First-principles data

Within r²SCAN+D3(BJ)-ATM, tetragonal Lu3ScZn2In2 (I4mm, no. 107) is found to have an E_f of -0.5 eV/atom.

tetragonal AgInGa4S4Se4 (P-42m, no. 111) was studied in DFT-PBEsol, where its E_f equals -0.5 eV/atom.

orthorhombic ordered Zn0.5Cd0.5Se0.25Te0.75 (Amm2, no. 38) was studied in DFT-PBEsol, where its E_f equals -0.4 eV/atom.

Within DFT-PBEsol, tetragonal Ca2La4Sn2PN (I4/mmm, no. 139) is found to have an E_f of -0.9 eV/atom.

monoclinic SrPbTi2SnO8 (Cm, no. 8) was studied in DFT-HSE06, where its E_f equals -2.5 eV/atom.

Within DFT-PBEsol, tetragonal BeZn3Se4 (I-42m, no. 121) is found to have an E_f of -0.7 eV/atom.

tetragonal MgIrGa (I4mm, no. 107) was studied in DFT (LDA), where its E_f equals -0.4 eV/atom.

Within WC, ZnInAlTe4 (I-4) (remark: doubtful: it includes the strain energy of another functional's geometry) is found to have an E_f of -0.4 eV/atom.

monoclinic Li3CrMo2O6 (C2/m, no. 12) was studied in optB86b-vdW (remark: not the ground state; doubtful: it includes the strain energy of another functional's geometry), where its E_f equals -2.1 eV/atom.

Within DFT-PBEsol, trigonal ordered Mg0.125Cd0.25Zn0.625O (P3m1, no. 156) is found to have an E_f of -1.5 eV/atom.

tetragonal Sr2CoAuC (P4/mmm, no. 123) was studied in r²SCAN-L, where its E_f equals -0.3 eV/atom.

tetragonal Tl2MnSnSe4 (I-42m, no. 121) was studied in r²SCAN+rVV10 (remark: doubtful: it includes the strain energy of another functional's geometry), where its E_f equals -0.6 eV/atom.

monoclinic Zn3Sn3Sb4P2 (Cm, no. 8) was studied in MACE-MPA-0 (machine-learned potential), where its E_f equals -0.1 eV/atom.

Within rMS-RPBEl, tetragonal Ag2ZnPbSe4 (I-4, no. 82) is found to have an E_f of -0.2 eV/atom.

rhombohedral As2Sb2S3 (R-3m, no. 166) was studied in r²SCAN+D3(BJ) (remark: doubtful: it relaxed to a cell whose proportions differ from the given one's by over 8%), where its E_f equals 0.0 eV/atom.

trigonal SrZrP2O8 (P-3m1, no. 164) was studied in MS-PBEl, where its E_f equals -2.8 eV/atom.

monoclinic YGaN2 (P2/m, no. 10) was studied in PET-MAD-S 1.6 (machine-learned potential), where its E_f equals -1.0 eV/atom.

Within DFT-PBEsol, monoclinic Fr2Li3Cl5 (C2/m, no. 12) is found to have an E_f of -1.9 eV/atom.

Au3ZnAl2 (P4/mmm) was studied in DFT-r2SCAN, where its E_f equals -0.3 eV/atom.

Y6P3Te2S (C2/m) was studied in optB88-vdW, where its E_f equals -1.8 eV/atom.

orthorhombic ordered CaPd2Si0.5Ge0.5Bi (Amm2, no. 38) was studied in DFT-HSE06, where its E_f equals -0.7 eV/atom.

monoclinic Mg4PtAu3Ga2 (C2, no. 5) was studied in PET-OMat-S (machine-learned potential), where its E_f equals -0.5 eV/atom.

BaZn2Sb (P4mm) was studied in r²SCAN+D3(BJ), where its E_f equals -0.3 eV/atom.

Within DFT-r2SCAN, orthorhombic ordered Mg0.25Zn0.75Se0.25S0.5Te0.25 (Amm2, no. 38) is found to have an E_f of -1.0 eV/atom.